formula & space group & method & density of states N(E) averaged over approximately E_F ± 0.4 eV [states/eV per atom] \\
\hline
hcp Y & #194 & DFT (r2SCAN) & 1.643 \\